{"compound": "L10 PdPt", "method": "r2SCAN meta-GGA", "density of electronic states g(E) within roughly 0.2 eV on either side of the Fermi level [states/eV per atom]": 1.771, "mean Fermi velocity ⟨vF⟩ [10⁵ m/s]": 3.370, "unscreened plasma energy averaged over polarisation directions [eV]": 7.688, "Drude plasma frequency for light polarized in the basal plane [eV]": 7.810, "intraband plasma energy for polarisation parallel to the c axis [eV]": 7.438, "ρ0λ averaged over transport directions [10⁻¹⁶ Ω m²]": 4.341}
{"compound": "ordered Ba0.5Sr0.5GaAl", "space_group": "P4mm, tetragonal", "method": "HSE06 hybrid DFT", "remark": "doubtful", "density of electronic states g(E) within roughly 0.2 eV on either side of the Fermi level [states/eV per atom]": 0.136}
{"compound": "YRu2GeSi", "space_group": "I4mm", "system": "+2% biaxial strain in the (001) plane", "method": "DFT (PBEsol)", "remark": "doubtful: the average over energy may be far from the value at the Fermi level itself, and can even change the other way", "density of electronic states g(E) within roughly 0.2 eV on either side of the Fermi level [states/eV per atom]": 0.480}
{"compound": "TaZrMo4", "space_group": "F-43m", "system": "on the lattice of HfZrMo4", "method": "MS2", "density of electronic states g(E) within roughly 0.2 eV on either side of the Fermi level [states/eV per atom]": 0.619}
{"compound": "Ag3Ga", "space_group": "Pm-3m, cubic", "system": "+1.6% (111) biaxial strain, out-of-plane dimension fixed", "method": "DFT (PBEsol)", "density of electronic states g(E) within roughly 0.2 eV on either side of the Fermi level [states/eV per atom]": 0.319, "mean Fermi velocity ⟨vF⟩ [10⁵ m/s]": 11.19, "strain energy [meV atom⁻¹]": 6.402, "average in-plane normal stress (+ tensile, − compressive) [GPa]": 3.595}
{"compound": "ScIrPdIn", "space_group": "I-4m2", "method": "r2SCAN+rVV10", "density of electronic states g(E) within roughly 0.2 eV on either side of the Fermi level [states/eV per atom]": 0.391, "mean Fermi velocity ⟨vF⟩ [10⁵ m/s]": 6.027}
{"compound": "BPt", "space_group": "P-3m1, trigonal", "method": "DFT (PBEsol)", "density of electronic states g(E) within roughly 0.2 eV on either side of the Fermi level [states/eV per atom]": 0.090, "Hill-averaged shear modulus GH [GPa]": 76.45, "VRH-averaged elastic modulus E [GPa]": 206.3, "elastic stiffness constant C11 [GPa]": 297.6, "elastic stiffness constant C12 [GPa]": 189.1, "elastic stiffness constant C13 [GPa]": 160.2}
{"compound": "Au5Ni", "space_group": "P4/mmm", "system": "on the lattice of Pt5Ni", "method": "AM05", "density of electronic states g(E) within roughly 0.2 eV on either side of the Fermi level [states/eV per atom]": 0.418}
{"compound": "Mg6CdZn", "space_group": "I4/mmm", "method": "LAK", "density of electronic states g(E) within roughly 0.2 eV on either side of the Fermi level [states/eV per atom]": 0.347}
{"compound": "AgAlIrMg", "space_group": "F-43m, cubic", "method": "r2SCAN meta-GGA", "density of electronic states g(E) within roughly 0.2 eV on either side of the Fermi level [states/eV per atom]": 0.333, "mean Fermi velocity ⟨vF⟩ [10⁵ m/s]": 8.928, "unscreened plasma energy averaged over polarisation directions [eV]": 7.136, "ρ0λ averaged over transport directions [10⁻¹⁶ Ω m²]": 9.682}
{"compound": "Se2Zr3", "space_group": "I4/mmm, tetragonal", "method": "rVV10", "density of electronic states g(E) within roughly 0.2 eV on either side of the Fermi level [states/eV per atom]": 0.405, "Hill-averaged shear modulus GH [GPa]": 43.05, "VRH-averaged elastic modulus E [GPa]": 105.0, "elastic stiffness constant C11 [GPa]": 166.9, "elastic stiffness constant C12 [GPa]": 91.51, "elastic stiffness constant C13 [GPa]": 29.20}
{"compound": "MoTa2W2", "space_group": "I4mm, tetragonal", "system": "+1% uniaxial strain parallel to [100]", "method": "DFT (PBEsol)", "density of electronic states g(E) within roughly 0.2 eV on either side of the Fermi level [states/eV per atom]": 0.496, "strain energy [meV atom⁻¹]": 1.724, "axial stress under uniaxial loading (tensile positive) [GPa]": 3.400}